Computed values

ZrNbFe2P2 (Pmn21)
functional: HISS
electronic DOS in a window of about ±0.4 eV centered on the Fermi energy: 0.353 states/eV per atom
enthalpy of mixing ΔH_mix from the Pnma end members ZrFeP and NbFeP: 9.005 meV atom⁻¹

In5AlP2As4 (P3m1, #156)
functional: DFT-HSE06
calculated largest energy gap near the Fermi level: 0.859 eV
calculated HOMO-LUMO gap: 0.859 eV

Y5Ag (P4/mmm, #123), scandium replacing yttrium (Sc_Y) (site 1 of 3), 1 in every 20 substituted
functional: DFT-HSE06
electronic DOS in a window of about ±0.4 eV centered on the Fermi energy: 1.217 states/eV per atom

ZrTiN (Pmmn, #59), carbon replacing nitrogen (C_N), 1 in every 8 substituted
functional: AM05
electronic DOS in a window of about ±0.4 eV centered on the Fermi energy: 0.704 states/eV per atom

Ba2PN3 (P-1, #2), strontium replacing barium (Sr_Ba) (11-fold site), 1 in every 12 substituted
functional: DFT-r2SCAN
energy of substitution: -0.20 eV

Sr2Ag3AlSn4 (P-4m2, #115)
functional: DFT-r2SCAN
cell length a: 4.539 angstrom
lattice constant c: 12.25 angstrom

MoPt9Cu2 (P4/mmm, #123), neutral vacancy on the platinum sublattice (V_Pt) (site 3 of 4), simulation box of 48 atoms
functional: DFT-PBEsol
electronic DOS in a window of about ±0.4 eV centered on the Fermi energy: 0.968 states/eV per atom

Sc2RuIn(110) slab (P4/mmm, #123), 4.6 Å thick film
functional: DFT-r2SCAN
work function Φ: 4.06 eV

CrFe3Sb4 (P-3m1), (10-10) surface, 6.8 Å film
functional: TM
net magnetization: 1.09 Bohr magnetons per atom

Ta4B3Sn (P63/mmc, #194), neutral vacancy on the tantalum sublattice (V_Ta) (3-fold site), relative to the pure elements, supercell of 48 atoms
functional: DFT-r2SCAN
energy of formation: 3.54 eV

Ti3CrRu4(110) slab (P4/mmm, #123), 6.4 Å thick film
functional: DFT-r2SCAN
average nearest-neighbor distance: 2.584 angstrom
slab thickness between the outermost nuclei: 4.383 angstrom
shortest interatomic distance: 2.524 angstrom

YAu3Ga2 (P-1, #2), neutral interstitial gallium (Ga_i), relative to the pure elements, supercell of 24 atoms
functional: DFT-PBEsol
remark: doubtful
energy of formation: 0.60 eV

Ag2In4AsPTe4 (C222, #21)
functional: PET-OMAD-S (machine-learned potential)
heat of formation: -0.19 eV/atom

Si5C7 (Pmm2), neutral Si-on-C antisite (site 6 of 7), 48-atom cell
functional: r²SCAN+D3(BJ)
electronic DOS in a window of about ±0.4 eV centered on the Fermi energy: 0.107 states/eV per atom

V3CoGaSe8 (R3m, #160), neutral gallium-on-selenium antisite defect (Ga_Se) (next to 1 Co, 1 Ga and 2 V), simulation box of 26 atoms
functional: DFT-PBEsol
average outward displacement of the defect's nearest neighbors: 0.072 angstrom
max. displacement of host atoms: 0.224 angstrom

Nb2CrRu (P4/mmm, #123)
functional: MACE-MPA-0 (machine-learned potential)
heat of formation: -0.16 eV/atom

Zr3TaSe8, phosphorus replacing selenium (P_Se) (site 4 of 4) in a sheet, 4.17% P substitution
functional: r²SCAN+SOC
electronic DOS in a window of about ±0.4 eV centered on the Fermi energy: 0.298 states/eV per atom

Tl2MnSnCl6 (R-3), (10-10) surface, 8.6 Å film
functional: DFT-PBEsol
remark: not the ground state
ionization potential: 5.59 eV

TiVWSi6 (P2)
functional: DFT-r2SCAN
electronic DOS in a window of about ±0.4 eV centered on the Fermi energy: 0.347 states/eV per atom

SrCoTeO5 (C2/c), (110) surface, 10.4 Å film
functional: r²SCAN+rVV10
ionization potential: 4.53 eV

Mn2PtAl3 (P4/mmm)
functional: DFT-PBEsol
net magnetization: 0.48 Bohr magnetons per atom

Y4ScAu5 (P4/mmm)
functional: vdW-DF3-opt2
electronic DOS in a window of about ±0.2 eV centered on the Fermi energy: 0.661 states/eV per atom

stannite Ag2CdGeSe4, zinc replacing silver (Zn_Ag), 1 in every 8 substituted
functional: DFT-HSE06
remark: doubtful: it includes the strain energy of another functional's geometry
energy of substitution: -0.06 eV

Sc3ZrSn2 (P-4m2, #115), hafnium replacing zirconium (Hf_Zr), 1 in every 4 substituted
functional: DFT-r2SCAN
energy of substitution: 0.30 eV